Simulation summary

With transition-state theory on rev-vdW-DF2//r2SCAN+rVV10, we obtain for the reaction O-H* + LaCp3 → O-La(C5H5)2* + CpH (LaCp3 = tris(cyclopentadienyl)lanthanum) on amorphous SiO$_2$ with 4.1 OH/nm² (1.45 nm² cell, gas at 10 Pa) (remark: this method missed its lab check on sticking probabilities; one patch of a glass that a learned potential made; the slab has a lower form) a log10(net TOF / s⁻¹) at 150 °C, without competing reactions of 4.1, a log10(net TOF / s⁻¹) at 250 °C, without competing reactions of 4.1, a log10(net TOF / s⁻¹) at 350 °C, without competing reactions of 3.9 and a log10(net TOF / s⁻¹) at 450 °C, without competing reactions of 3.5.